Q: What does r2SCAN on r2SCAN+rVV10 geometries give for a surface N atom (bonded to 2 H and Si, and to Al of the adsorbate; 0.9 Å below the adsorbate-free surface's top heavy atom) beside intact adsorbed AlMe2(OiPr) on amorphous Si3N4 with 4.3 NH2 and 4.3 NH per nm² (coverage 0.86 per nm²) (remark: one small patch, and a learned potential made the glass; the surface is metastable, as it has a lower form)?
A: The N Bader charge (ground state) is -1.70 e and the Bader atomic charge q(N) in the core-hole final state, hole charge counted is -1.50 e.